DFT results

(100) ordered In$_{0.25}$Ga$_{0.25}$Al$_{0.5}$N surface (#82), 11.5-Å-thick slab
functional: PBE
E$_{vac}$ − E$_{CBM}$: 4.36 eV